Calculated properties

Q: What does rVV10 give for ReSSe (P3m1, trigonal)?
A: The C33 is 61.89 GPa, the C44 is 13.55 GPa and the ν (Hill average) is 0.316.

Q: What does DFT (PBEsol) give for BaCdCu2P2 (P-3m1, trigonal)?
A: The C33 is 101.8 GPa, the C44 is 29.94 GPa, the ν (Hill average) is 0.324, the polycrystalline longitudinal elastic wave velocity vl is 4.441 km/s, the transverse acoustic velocity vT in polycrystalline form is 2.267 km/s and the Debye temperature from elastic constants is 285.1 K.